Cs2SnBr4I2 in I4/mmm, (101) surface, 12.8 Å film / vdW-DF3-opt1 / VBM depth below vacuum 6.04 eV
W2S2SeTe in P3m1, trigonal / PBEsol0 / computed largest spacing between adjacent energy levels near the Fermi level 1.001 eV / computed gap between the highest occupied and lowest unoccupied levels 1.001 eV
Y4C2Te (11-20) in R-3m, rhombohedral, 5.5 Å film / DFT (r2SCAN) / mean NN distance 2.452 angstrom / extent of the slab's atomic coordinates along the surface normal 4.802 angstrom / min. internuclear distance 2.275 angstrom
IrPd3Ni4Si8 in Cm, monoclinic, neutral C in an interstitial position, 32-atom cell, from the pure elements / MS1 (remark: doubtful: it includes the strain energy of another functional's geometry) / formation energy E_f 2.59 eV
Y2ScGaN4 (010) in C2/m, monoclinic, 8.1 Å film / DFT-PBEsol / VBM depth below vacuum 3.55 eV
yttrium selenide fluoride (YSeF) in P4/nmm, tetragonal, neutral vacant F site, 24-atom cell / DFT (LDA) (remark: doubtful) / net spin magnetic moment per cell 0.111 Bohr magnetons / max. atomic spin moment ms 0.027 Bohr magnetons
CaCo2As2 in P4/nmm, tetragonal / DFT (r2SCAN) / computed band-gap energy 0.00 eV
Mn4ZnN3 in P6_3/mmc, hexagonal, Al substituting for Zn, 16.7% Al / DFT-PBEsol / a 2.814 angstrom / c 21.89 angstrom / average of the 12 shortest interatomic distances from the doping site 2.727 angstrom / relative change in mean atomic volume -0.032 %
A15 triniobium germanide, Gd substituting for Nb, 1 in 24 / DFT (r2SCAN) / energy of substitution 1.43 eV
Pd2AgSn8 in C2/m / DFT (r2SCAN) / a 8.657 angstrom / b lattice parameter 11.08 angstrom / c 5.762 angstrom / density ρ 7.854 g/cc / mean NN distance 2.776 angstrom / ∠(a, c) of the conventional cell 103.5 degrees
Fe2Pt3Ni3 in F222, orthorhombic, neutral Ni on the Pt site (next to 4 Fe, 4 Ni and 4 Pt), 32-atom cell / HSEsol / max. atomic spin moment ms 3.667 Bohr magnetons
Rh3Pt in P6_3/mmc, hexagonal / DFT (r2SCAN) / D(E) averaged from about 0.2 eV below to about 0.2 eV above EF 1.843 states/eV per atom